Calculated properties

Calculations on an O vacancy near the interface of amorphous Al2O3 on amorphous InGaZn4O7 (2.2 Å into the amorphous InGaZn4O7 from interface 1, at a site bonded to 4 Zn) with hybrid DFT (HSE06) (remark: one site in one model; a metastable level; the glass itself may hold the carrier; this method missed its lab check) yield a thermodynamic transition level ε(+1/0) relative to the valence band maximum of amorphous InGaZn4O7 of 1.64 eV, a trap level (+1/0) below EC of a-InGaZn4O7 of 0.84 eV, a thermodynamic transition level ε(+1/0) relative to the valence band maximum of amorphous Al2O3 of 1.43 eV and a trap level (+1/0) below EC of a-Al2O3 of 4.01 eV. Calculations on an O vacancy with added H near the interface of amorphous HfO2 on amorphous InGaZn4O7 (1.8 Å into the amorphous InGaZn4O7 from interface 1) with HISS (remark: one site in one model; a metastable level in HSE06; the glass itself may hold the carrier; the passivant doesn't stay bonded at the defect; includes a wider rearrangement of the stack; the same calculation in HSE06 missed its lab check) yield a thermodynamic transition level ε(+2/+1) relative to the valence band maximum of amorphous InGaZn4O7 of 3.12 eV.